DFT results

DFT (r2SCAN) run on Ba2ZrMnO6 (space group Fm-3m) (remark: not the ground state) finished: net magnetic moment μ = 0.30 μ_B/atom